DFT results

Formula & Symmetry & Case & Method & Result \\
\hline
CoFeNiPt & Pmmm, No. 47 & +1.6% uniaxial deformation along [001], cell otherwise fixed & PBEsol & mean distance to the nearest neighbour 2.544 Å; shortest distance from Co to its first shell of neighbours 2.544 Å; longest distance from Co to its first shell of neighbours 2.598 Å \\
Al$_{2}$BiLaO$_{6}$ & I$\bar{4}$2m, No. 121 & under 1.5 GPa pressure & PBEsol & mean electron mass 0.30 electron masses \\